[r2SCAN] GaSbO4 in Cmmm, temperature: 300: c-axis κ_lat at room temperature from first-principles Boltzmann transport (r²SCAN) = 44.54 W/m·K
[r²SCAN, from the elastic constants] rubidium niobate in P4mm: v_L (polycrystal) = 4.77 km/s, v_t (polycrystal) = 2.64 km/s, Debye temperature (T_D) derived from the elastic tensor = 325 K
[r²SCAN, intrinsic part, bands filled at 300 K] Nb3Si in I-4: SHC for spin along the spin-current direction (r2SCAN) = 118 ħ/e S/cm, intrinsic spin Hall conductivity calculated with r²SCAN = -235 ħ/e S/cm
[r²SCAN, from the optical spectrum] BiPd3Te2 in P6_3/mmc, wavelength: 1000, thickness: 10: ħω_p (Drude) = 5.11 eV
[HSE06+D3] gold(III) oxide chloride in R-3: total magnetic moment per atom = 0.00 Bohr magnetons per atom
[G0W0 with spin-orbit coupling] ScGa2RhO6 in P-1: computed band-gap energy = 3.15 eV
[r²SCAN+U with independent particles and r²SCAN+U's gap, where absorption reaches 1 per μm] Ba2CuO3 in Cmcm: absorption onset (α = 1 μm⁻¹) = 1.60 eV
[r2SCAN] V2CrMnSi in R3m: atomic volume = 12.4 Å³/atom
[r2SCAN] cation-ordered orthorhombic zinc titanium nitride, (110)-oriented surface: surface energy σ = 1.67 J/m^2
[r2SCAN] Zr2B2C in R-3m: ΔE_f = -1.00 eV atom⁻¹
[optB86b-vdW] 4Hb-TaS2 in P63/mmc: ΔE_f = -1.13 eV atom⁻¹; vs experimental value: TaS2 (hexagonal): formation enthalpy = -354 kJ/mol (298 K)
[r2SCAN] ZrNb5C5 in C2/m, (201) surface: surface energy σ = 2.32 J/m^2
[HSE06] CaSb2O4 in P42/mbc: computed band-gap energy = 3.61 eV
[r²SCANh] lead titanium oxide in R3m: ΔE_f = -2.54 eV atom⁻¹; vs experimental value: PbTiO3 (macedonite, P4mm): formation enthalpy = -1198.7 kJ/mol (298.15 K)
[Boltzmann equation in r²SCAN+rVV10] germanium(IV) fluoride in I4/mmm, temperature: 300: ⟨κ_latt⟩ at room temperature (r2SCAN, plus dispersion for layers and chains) = 5.00 W/m·K, lattice thermal conductivity along the least conductive direction at room temperature (BTE, r2SCAN) = 1.50 W/m·K, κ_L,max/κ_L,min at room temperature (r2SCAN, BTE) = 4.47, mean relative spectral width of the phonon modes at room temperature from Boltzmann transport theory at the r²SCAN level = 6.00 %, r2SCAN BTE coherent share of κ_lat at room temperature = 10.28 %
[r2SCAN] YTaRu4Sn2 in R-3m: total magnetic moment per atom = 0.00 Bohr magnetons per atom
[r2SCAN] LiMg4HgSi in P4/mmm, (112) surface: surface energy σ = 0.80 J/m^2
[r²SCAN+rVV10] Ag3PS4 in Cm: shear modulus μ = 14 GPa, Young's modulus E = 37 GPa
[r2SCAN] MnSc2S4 in Fd-3m: shear modulus μ = 30 GPa, Young's modulus E = 79 GPa
[r²SCAN+rVV10] mercury indium selenide in P-42m: ΔE_f = -0.57 eV atom⁻¹
[Boltzmann equation in PET-MAD, on a structure that the potential relaxed and DFT didn't] lithium metathioborate in I-42d, temperature: 300: κ_C/(κ_P + κ_C) at room temperature (phonon BTE, ML potential) = 2.56 %, relative contribution of four-phonon processes to the scattering of heat-carrying modes at room temperature, from the Boltzmann transport equation with a machine-learned potential = 7.5 %, mean free path above which phonons carry half of the heat at room temperature (Boltzmann transport, machine-learned potential) = 58.2 nm, κ_ph(300 K) along a from Boltzmann transport with a machine-learned force field = 13.68 W/m·K, b-axis lattice thermal conductivity at room temperature (machine-learned interatomic potential, phonon BTE) = 13.68 W/m·K, lattice thermal conductivity along [001] at room temperature obtained by solving the BTE with MLIP force constants = 12.46 W/m·K
[r2SCAN] Bi2Re2O7 in Fd-3m: largest local moment = 1.28 μB, volume magnetization μ_0M = 0.00 T, min(E_non-FM) − E_FM = -174 meV per magnetic atom
[AMSET (r²SCAN's bands fitted to HSE06's, with spin-orbit coupling)] wurtzite aluminium arsenide, temperature: 300, bands: hse06, carriers: holes, doping: 19: hole mobility at room temperature (AMSET) = 176 cm²/Vs, hole mobility μ_h at room temperature along the second-highest-mobility axis (AMSET) = 217 cm²/Vs, Fröhlich scattering fraction for holes in the impurity-free crystal at room temperature = 89 %, hole POP scattering rate at room temperature (undoped crystal) = 14.0 per ps, hole drift mobility μ computed using AMSET at a carrier density of 10¹⁹ cm⁻³ and 300 K = 73 cm²/Vs, AMSET-predicted p-type electrical conductivity at a carrier density of 10¹⁹ cm⁻³ and T = 300 K = 116 S/cm; vs experimental value: AlAs (zincblende, F-43m): hole mobility = 0.02 m²/(V s), or 200 cm²/(V s) (298 K)
[r2SCAN] Zn3InGe4O12 in R3: ΔE_f = -1.66 eV atom⁻¹
[r²SCAN+rVV10] Li2BaSiTe4 in I-42m: volumetric mass density = 4.59 g/cm³, formation energy with respect to competing phases = -16 meV/atom, atomization energy per atom = 3.58 eV atom⁻¹
[HSE06] Sn2Ta2O7 in Fd-3m: computed smallest direct gap = 2.46 eV, computed band gap in the presence of spin-orbit coupling = 2.26 eV
[r2SCAN] Mo2SiAs in P-6m2, (20-21) surface: surface energy σ = 2.14 J/m^2
[the Bethe-Salpeter equation (on r²SCAN's bands)] strontium dioxide in I4/mmm, gap: G0W0: BSE-calculated electron–hole binding energy of the lowest-lying spin-singlet exciton = 1.812 eV, energy offset ΔE of the lowest optically bright exciton from the lowest singlet state = 0.000 meV, splitting between the lowest singlet and the first non-dark singlet = 0.000 meV, total oscillator strength of the lowest bright exciton = 0.12 per nm³, polarization-maximized oscillator strength of the lowest bright excitonic transition = 0.2 per nm³, exciton singlet–triplet splitting = 1106.9 meV
[r²SCAN+rVV10] K5La3As2S2 in P-3m1: ΔE_f = -1.34 eV atom⁻¹
[r2SCAN] TlCu2SbS4 in Ama2: high-frequency dielectric constant ε_∞ (r2SCAN) = 8.48
[r²SCAN, from the Fermi surface] KBaNb2O6 in Fm-3m: average plasma frequency = 3.83 eV
[r²SCAN+rVV10] ThNb2WO10 in Cmm2: ΔE_f = -3.00 eV atom⁻¹